Simulation summary

r2SCAN+rVV10, from the elastic constants gives KRaBaPt in P3m1 a polycrystalline longitudinal sound velocity of 1.85 km/s, a shear-wave speed in the polycrystal of 0.97 km/s and a Debye characteristic temperature from elastic data of 80 K.
r2SCAN, from the elastic constants gives Ba2RhTaO6 in Fm-3m, no. 225 a polycrystalline longitudinal sound velocity of 6.21 km/s, a shear-wave speed in the polycrystal of 3.55 km/s and a Debye characteristic temperature from elastic data of 494 K.